Bi$_{3}$Se$_{4}$ (R$\bar{3}$m, No. 166), ε$_{biax}$ = -2% in the (0001) plane by r2SCAN+D3(BJ) → lattice constant a 4.235 Å, lattice parameter c 38.93 Å, ρ 7.769 g/cc, mean nearest-neighbor separation 2.888 Å, shortest Bi–X distance (X in the first shell) 2.833 Å, largest Bi–ligand distance in the first coordination shell 3.162 Å [lab value: unstrained Bi3Se4 (rhombohedral, related to tetradymite, R-3m): a = 4.23, c = 40.5 Å (hexagonal axes, electron diffraction)]
alpha-PbO (P4/nmm) by r2SCAN+rVV10 → lattice constant a 3.991 Å, lattice parameter c 4.989 Å, ρ 9.327 g/cc, mean nearest-neighbor separation 2.322 Å, minimum distance from Pb to any other atom 2.322 Å [lab value: a = 3.973, c = 5.019 Å (litharge (tetragonal, B10)), density 9.35 g/cm³ (red, tetragonal (litharge), 303 K, X-ray)]